{"formula": "quartz-type germanium dioxide", "case": "hydrogen interstitial next to the hydrogen interstitial, charge +1, spin 1/2, about C1 symmetry, nucleus: Ge with 4 O at 1.74 to 2.19 Å, with the most spin", "xc": "r2SCAN on HSE06 geometries", "remark": "this charge is never the stable one", "CQ(⁷³Ge) [MHz]": -60.1, "integrated spin magnetization in the atom's Voronoi volume [electrons]": 0.455}
{"formula": "monoclinic zirconia", "case": "germanium atom occupying a zirconium lattice site next to a germanium atom occupying a zirconium lattice site, charge +1, spin 1/2, about Ci symmetry, nucleus: Ge with 5 O at 1.82 to 1.96 Å, part of the defect, 1.85 Å from the atom with the most spin, mean of 2 alike", "xc": "r2SCAN on HSE06 geometries", "remark": "the sign means little, as η is near 1", "CQ(⁷³Ge) [MHz]": 22.7}
{"formula": "hexagonal lanthanum oxide", "case": "germanium atom occupying a lanthanum lattice site next to an yttrium atom occupying a lanthanum lattice site, charge 0, spin 1/2, about Cs symmetry, nucleus: Ge with 4 O at 1.88 to 1.93 Å, part of the defect and with the most spin", "xc": "HSE06", "remark": "this charge is never the stable one", "CQ(⁷³Ge) [MHz]": 25.3, "η_EFG": 0.23, "integrated spin magnetization in the atom's Voronoi volume [electrons]": 0.440, "atomic s spin population ρs (PAW sphere) [electrons]": 0.195, "site-projected net spin of p character (PAW sphere) [electrons]": 0.086, "d-projected spin magnetization within the atom's PAW sphere [electrons]": 0.009}
{"formula": "2H-aluminum nitride", "case": "calcium atom occupying an aluminum lattice site next to a germanium atom occupying an aluminum lattice site, charge +1, spin 1/2, about C1 symmetry, nucleus: Ge with 4 N at 1.81 to 1.88 Å, part of the defect, 5.25 Å from the atom with the most spin", "xc": "DD-PBE0 on HSE06 geometries", "CQ(⁷³Ge) [MHz]": 19.1, "integrated spin magnetization in the atom's Voronoi volume [electrons]": 0.000}
{"formula": "wurtzite gallium nitride", "sg": "#186", "case": "germanium atom occupying a gallium lattice site next to a manganese atom occupying a gallium lattice site, charge 0, spin 5/2, about C1 symmetry, nucleus: Ge with 4 N at 1.83 to 1.89 Å, part of the defect, 3.21 Å from the atom with the most spin", "xc": "PBEsol on HSE06 geometries", "CQ(⁷³Ge) [MHz]": 15.3, "integrated spin magnetization in the atom's Voronoi volume [electrons]": 0.016}
{"formula": "α-quartz SiO2", "sg": "P3221", "case": "Ge on Si's site next to Sn on Si's site, charge -1, spin 1/2, about C1 symmetry, nucleus: Ge with 4 O at 1.71 to 1.75 Å, part of the defect, 3.0 Å from the atom with the most spin", "xc": "PBEsol on HSE06 geometries", "remark": "a lower, rearranged state exists", "CQ(⁷³Ge) [MHz]": 35.9, "integrated spin magnetization in the atom's Voronoi volume [electrons]": 0.019}
{"formula": "bixbyite yttrium oxide", "case": "germanium atom occupying an yttrium lattice site next to an yttrium monovacancy, charge -1, spin 1/2, on the Y site with 6 O at a mean 2.28 Å and the Y site with 6 O at a mean 2.28 Å, about C1 symmetry, nucleus: Ge with 4 O at 1.76 to 1.81 Å, part of the defect, 2.85 Å from the atom with the most spin", "xc": "DD-PBE0 on HSE06 geometries", "remark": "this charge is never the stable one", "CQ(⁷³Ge) [MHz]": 31.7, "integrated spin magnetization in the atom's Voronoi volume [electrons]": -0.004}